compound & symmetry & case & functional & remark & result \\
\hline
second transition state in the aqueous cleavage of the Ge-O bond of Ge(OH)3-OSi(OH)3 (a cluster model of SiGe's oxide) by HF with H3O⁺ & - & 3 further explicit waters, etchant at 1 mol/L, its parts already together, associative path; at this point: H transfer & B3LYP-D4/C-PCM & - & Ge–O_LG distance (LG: leaving group) 1.947 angstrom; magnitude of the imaginary vibrational frequency 490 cm-1 \\
clean (110) surface of tungsten & - & surface W atom (bonded to H and 10 W, and to C of the adsorbate; 0.1 Å above the adsorbate-free surface's top heavy atom; one of 2 alike) beside reacted SiH3(NiPr2) (split into C6H16NSi (on W) and H (on W)), adsorption density 0.88 nm⁻² & r2SCAN+rVV10 & other products may be lower & tungsten–hydrogen bond length 1.89 angstrom; lower end of the W–W bond-length range 2.69 angstrom; largest bond length d(W–W) 3.23 angstrom; surface–adsorbate W–C bond length 2.29 angstrom \\
gaseous OsO3F⁻ & - & singlet, anion of: fluorotrioxoosmium & r2SCAN-D4//ωB97X-D3(BJ) & - & ΔE_elec(triplet − singlet) 0.35 eV \\
zinc selenide (ZnSe) & #216 & glide on (111) with slip vector 1/2[1-10], on the shuffle plane, slip plane compressed equibiaxially by 2% & r²SCAN & not checked against measurements & γus (normal and lateral relaxation) 724 mJ/m²; normalized displacement at the GSFE curve maximum, with sideways relaxation also allowed 0.5 \\
bare m-ZrO2(-111) surface & - & O atom (bonded to Mo, and to Zr of the surface) of intact adsorbed MoO2Cl2, adsorption density 0.75 nm⁻² & PBEsol ΔSCF on r2SCAN+rVV10 geometries & not checked against measurements; at best metastable, as a reacted form is lower & O 1s BE shift (reference: O attached to Mo in MoO2Cl2 vapor) -2.59 eV \\
t-Hf0.5Zr0.5O2 (110) slab in vacuum (P42/nmc, 6 cation layers) & - & indices based on a 3.6 × 3.6 × 5.2 Å unit cell, alternating Hf/Zr layers, 2 extra O (peroxo) per 26 Å² on each side & PBEsol on r2SCAN+rVV10 geometries & not checked against measurements; it may have no barrier to the lower form; only metastable & surface formation energy (mean of both faces, relative to the crystal and free O2 at 0 K) 1.84 J m-2; total energy referenced to the bulk monoclinic (P21/c) crystal and isolated O2 molecules at T = 0 K 610.0 meV per cation; ΔE_rxn for bare film + O2 → surface peroxide, per O added (negative if exothermic) -0.014 eV; magnitude of the vacuum-level step across the film 0.01 eV \\
a-InGaZnO4 & - & Ga atom (bonded to 4 O; 3.89 Å from the defect) at interstitial H (charge +1; as a hydroxyl; nearest metals Zn at 2.3 Å, Zn at 2.3 Å, Zn at 2.5 Å, In at 2.6 Å and Ga at 2.9 Å) & HSE06 on r2SCAN geometries & such values missed their lab check; a learned potential made the glass & quadrupole interaction constant C_Q of the ⁷¹Ga nucleus 15.1 MHz \\
α-cristobalite SiO2(101) with 4.9 single silanols per nm² & - & band of the O-H stretch of OH bonded to Si (2 modes per cell) at the reacting site before the step O-H* + GaMe3 → O-GaMe2* + CH4, 1.6 nm² cell & PBEsol & - & mean length of the bonds involved in the stretch 0.979 angstrom \\
amorphous In-Ga-Zn oxide (In:Ga:Zn = 2:1:1) & - & In atom (bonded to 4 O; to 5 O without the defect; 2.65 Å from the defect) at an O vacancy holding one H (charge +1; as H on metal; the missing O was bonded to 3 In and 1 Ga; nearest metals In at 2.0 Å, Ga at 2.0 Å, In at 2.7 Å, In at 3.3 Å and Ga at 3.6 Å) & r²SCAN & not checked against measurements; a learned potential made the glass; without the cell's charged background, about 0.2 eV higher per unit of positive charge; with the core hole its sign may differ & initial-state In 1s binding energy relative to the average for indium in the defect-free film 0.04 eV; In 1s binding energy shift without final-state effects, relative to the same atom in the absence of the defect 0.25 eV \\
monoclinic hafnium oxide & - & hafnium–oxygen divacancy (VHf–VO), charge -3, spin 1/2, on the O site with 3 Hf at a mean 2.08 Å, about C1 symmetry, nucleus: O with 4 Hf at 2.12 to 2.26 Å, 4.88 Å from the atom with the most spin & DD-PBE0 on HSE06 geometries & - & ¹⁷O isotropic hyperfine coupling constant -7.91 MHz; anisotropic ¹⁷O hyperfine coupling constant b (A∥ = a + 2b) -1.15 MHz; spin density integrated over the atom's Voronoi cell 0.010 electrons \\
[Hf(HO2)2(OH)2(H2O)2] in water & - & distorted pentagonal bipyramidal, singlet, ligand bound by 2 O and 1 OH, protonated at O and coordinated O; ligand, in any protonation state: peroxide & ωB97M-V/SMD//B3LYP-D4 with no outer waters & - & q_IAO(Hf) 1.69 e; avg. IAO charge on a bound HO2 ligand -0.50 e; average OH ligand charge (IAO) -0.50 e; ⟨q_IAO⟩ of the H₂O ligands 0.16 e; maximum hydrogen IAO charge 0.438 e \\
reaction Al(CH3CH(CH2)CH3)3* → Al(CH3CH(CH2)CH3)2* + CH3CH(CH2)CH3* on Al-terminated θ-CuAl2(001) precovered with 2.7 CH3CH(CH2)CH3 per nm² & - & 1.83 nm² of surface per periodic cell & optB88-vdW//rev-vdW-DF2 & the same calculation in rev-vdW-DF2 missed its lab check on clean surfaces' barriers; the layer rearranges into a higher form than its reference, and a lower one may exist; the search may have missed a lower arrangement of the layer; no saddle, as the path falls straight to the products & E_max(proposed path) − E(gas-phase reactant) -1.35 eV \\
reactant complex of the gas-phase oxidative addition RhCp(CO) + SiH2Cl2 → Rh(SiH2Cl)CpCl(CO) & - & spin singlet & ωB97X-D3(BJ) & - & S_rel (298 K, 1 bar, separated reactants as zero) -170.8 J/(mol K); sum of Hirshfeld charges on the atoms of the first reactant -0.10 e \\
H-covered Ge0.875Sn0.125(001)-2×1, coherently strained to Ge (−1.9% in-plane strain) & - & reaction H* + H* → H2(g) (recombinative desorption) at neighbouring atoms of two dimers in one row (Ge-H and Ge-H), cell cross-section 2.56 nm² parallel to the surface & RPBE//r2SCAN+rVV10 & not checked against measurements; one random arrangement of the alloy & ΔE to the non-interacting products (reaction energy) 0.87 eV; reaction energy to the adsorbed products, before desorption 0.91 eV; energy of desorption of the gaseous product -0.03 eV \\
C54 titanium disilicide & - & - & optB88-vdW//rev-vdW-DF2 & not checked against measurements & free energy of formation at 200 °C from harmonic phonons -0.426 eV/atom; free energy of formation at 300 °C from harmonic phonons -0.424 eV/atom; free energy of formation at 400 °C from harmonic phonons -0.422 eV/atom \\
aluminum nitride (AlN) & #186 & Al knock-on, WZ, PKA coordinated by 4 N, 192 atoms, 0 K, [0.91 -0.22 -0.69 -1] recoil, 48° to a PKA→bonded neighbor vector, impact parameter b = 0.9 Å for N 4.3 Å downrange, single run, E_PKA = 42.8 eV & r2SCAN molecular dynamics & - & instantaneous KE of the primary recoil (t = 3.22 fs) 39.78 eV; instantaneous KE of the primary recoil (t = 5.17 fs) 36.24 eV; instantaneous KE of the primary recoil (t = 7.2 fs) 33.02 eV; instantaneous KE of the primary recoil (t = 10.81 fs) 28.05 eV; instantaneous KE of the primary recoil (t = 16.38 fs) 21.81 eV; instantaneous KE of the primary recoil (t = 23.72 fs) 9.93 eV \\
β-Si3N4 & P63/m & Mn on Si's site, charge -2, spin 5/2, about Cs symmetry, nucleus: N with 2 Si at 1.65 Å and 1 Mn at 1.98 Å, 1.98 Å from the atom with the most spin & DD-PBE0 on HSE06 geometries & - & isotropic part of the nitrogen-14 hyperfine tensor 0.96 MHz; ¹⁴N anisotropic hyperfine constant b (A∥ = a + 2b) 0.35 MHz; e²Qq/h (¹⁴N) 1.47 MHz; spin density integrated over the atom's Voronoi cell 0.080 electrons \\
Cl-covered Mo(110) at a coverage of 4.8 Cl atoms/nm², starting from the clean surface & - & reaction 1/2 Cl2(g) → Cl(surface), simulation cell with a 0.84 nm² cross-section parallel to the surface & rev-vdW-DF2//r2SCAN+rVV10 & r2SCAN+rVV10 missed its lab check & average reaction energy from zero to this coverage -3.01 eV; average reaction energy from 3.6 per nm² to this coverage -2.94 eV \\
gaseous As(NHtBu)3 & - & - & PBE0-D3(BJ) & - & dipole moment 0.67 D; ε_HOMO -5.60 eV; computed E_LUMO − E_HOMO 5.36 eV; zero-point vibrational energy 1090.7 kJ/mol; S°_298 621 J/(mol K); harmonic IR peak position of the most intense band 3118 cm-1 \\
c-CH(O)CH2CH2CHCHCH2CH2CH/Cu(111) & - & - & rev-vdW-DF2 & - & Bader charge on the adsorbate (net) -0.76 e; adsorption-induced work function change at a coverage of one adsorbate per 0.9 nm² -0.49 eV; highest-frequency harmonic mode of the adsorbate 3055 cm-1 \\
Ga-doped rocksalt AlN with 8.33% of the cation sites substituted & - & 0 GPa, Al44Ga4N48 quasirandom supercell, single configuration & LDA & - & cell length a 4.027 angstrom \\
WI5 + I⁻ channel of DEA to gaseous WI6 & - & - & PBE0-D3(BJ)//ωB97X-D3(BJ) & not checked against measurements; the neutral has a lower form & minimum energy thermochemically required for the reaction at 0 K -2.14 eV \\
bare ruthenium(0001) & - & reaction RuO4 → RuO3* + O* at a full inhibitor layer of bis(dimethylamino)dimethylsilane (bound by SiMe2(NMe2)2 → SiC6H17N2* + ½ H2; 1.9 per nm²), less one molecule per cell,, surface cell area 1.57 nm², p = 10 Pa & transition-state theory on r2SCAN+rVV10 & not checked against measurements; an unconfirmed saddle; with estimated vibrations & log10(net TOF / s⁻¹) at 150 °C, without competing reactions 4.3; log10(net TOF / s⁻¹) at 250 °C, without competing reactions 4.3; log10(net TOF / s⁻¹) at 350 °C, without competing reactions 4.2 \\
gaseous PbH3 & - & name: lead trihydride & ωB97M-V without VV10//ωB97X-D3(BJ) & not checked against measurements & isotropic static electronic polarizability 7.62 Å3 \\
ordered Ge0.25Si0.75 & #115 & iron-for-germanium substitution (FeGe), ordered alloy, chemical potentials referenced to the elemental phases & r2SCAN with HSE06 band edges & not checked against measurements & formation energy ΔEf with the Fermi level at the center of the bandgap 2.44 eV; most stable charge state with the Fermi level at midgap 0.00 e \\
gas-phase dissociative electron attachment e⁻ + Ta(NtBu)F2 → TaF2⁻ + NtBu & - & - & ωB97M-V//ωB97X-D3(BJ) & not checked against measurements; a ground state's spin is unsure & minimum energy thermochemically required for the reaction at 0 K 4.42 eV \\
B-doped layered hexagonal GaN (4.17% of cation sites, layers held flat) & - & in-plane cell vectors of the wurtzite phase's (0001) plane scaled by -3% biaxial strain, one special quasi-random Ga46B2N48 cell & r2SCAN+rVV10 & not checked against measurements & cell length a 3.056 angstrom; c-axis length 5.913 angstrom \\
amorphous Ga2O3 & - & Ga atom (neighbours O at 1.87, 1.91, 1.91 and 2.01 Å; H at 1.72 Å; nearest metal Ga at 2.86 Å; 1.72 Å from the defect) at an O vacancy holding one H (charge -1; as H on metal; the missing O was bonded to 3 Ga; nearest metals Ga at 1.8 Å, Ga at 1.9 Å, Ga at 2.4 Å, Ga at 3.3 Å and Ga at 3.6 Å) & HSE06 ΔSCF on r2SCAN geometries & not checked against measurements; a learned potential made the glass; metals trap two of the electrons, and in HSE06 such forms are almost never as stable as charge +1; without the cell's charged background, about 0.2 eV higher per unit of positive charge & ΔBE(Ga 2p) relative to the Ga mean in the defect-free film 0.43 eV \\
Si2N2O (amorphous) & - & reaction Si-N + NH3 → Si-NH2 + H-N of one molecule with one Si-N bond, one site chosen for a low TS energy: bond length 1.76 Å, Si under attack bound to 2 O and 2 N, departing N bound to 3 Si at 116° and 130° from the bond & r2SCAN+rVV10 & a learned potential made the glass & computed zone-centre energy gap of the cell prior to the molecule's arrival 3.60 eV; computed Γ-point band gap of the supercell in the pre-reaction complex 3.30 eV; computed zone-center band gap of the transition-state supercell 2.94 eV; computed Γ-point electronic gap of the cell in the reaction's final state 3.53 eV \\
fivefold-coordinated site on ScF3(100) & - & reaction Sc* + 3 F* + 2 Al(CH3)3(g) → Sc vacancy + ScF(CH3)2(g) + 2 AlF(CH3)2(g) at a top Sc atom (originally bonded to 5 F), simulation cell with a 1.62 nm² cross-section parallel to the surface & RPBE//r2SCAN+rVV10 & r2SCAN+rVV10 missed its lab check on which materials etch; the vacancy's form may be peculiar to r2SCAN+rVV10 & overall reaction energy, normalized per atom removed 5.74 eV \\
3C-silicon carbide & #216 & iron-for-carbon substitution (FeC), defect charge +2, 2S = 2, off-center Fe (vacancy-interstitial-like geometry), phonon-carrier scattering not included & r2SCAN + T-matrix and Boltzmann transport & this method missed its lab check on dopants that give free carriers; the defect's scattering is probably a little low; leaves out scattering by the defect's spin or reorientation; may not be converged in the phonon mesh & lattice thermal conductivity at room temperature for a defect concentration of 1 × 10¹⁷ cm⁻³ 502 W/(m K); 300 K lattice thermal conductivity at a defect density of 1E18 cm-3 477 W/(m K); κL at room temperature with 1 × 10¹⁹ defects/cm³ 367 W/(m K); κL at room temperature with 1 × 10²⁰ defects/cm³ 195 W/(m K) \\
gaseous Ir(C2H4)2⁺ & - & singlet, cation of: bis(ethylene)iridium & r2SCAN-D4//ωB97X-D3(BJ) & a ground state's spin is unsure; the ion may have a lower form & ΔE_elec(triplet − singlet) 0.32 eV \\